Formula	Case	Theory	Remark	N–N distance at the transition state (breaking bond) [angstrom]	TS imaginary mode frequency with a frozen slab (absolute value) [cm-1]	q_ads(TS), net Bader charge [e]	ZPE(TS) − ZPE(reactant state) [eV]
the reaction N2O* → NO* + N* on Ru(0001) precovered with 9.8 CO per nm²	1.02 nm² cell	rev-vdW-DF2	the barrier may be too high, as the path starts above the reactants' lowest state	1.53	155	-0.69	-0.08